We ran r²SCAN on Ga12CoSc4 (space group Im-3m) and found that its NN Co–Ga separation is 2.33 Å, its nearest-neighbour spacing d(Ga–Ga) is 2.73 Å and its NN Sc–Ga separation is 2.91 Å.
We ran r²SCAN on PdAu2Zn2 (space group R-3m) and found that its optical dielectric constant (real part, 633 nm) is -14 and its ε″(633 nm) is 12.
When K2NiSe2 (space group Immm) is calculated with HSE06, the calculated band gap E_g is 1.99 eV.
When Mo3MgS4 (space group P-1) is calculated with r²SCAN, the E_hull is 0.0 meV atom⁻¹, the cohesive energy is 4.79 eV/atom and the density is 5.15 g/cm³.